Calculated properties

* Ca2MgAu2In3 (Cm): DFT-r2SCAN Mg–Au nearest-neighbor distance 2.74 Å, Au–In nearest-neighbor distance 2.82 Å, Ca–Au nearest-neighbor distance 3.02 Å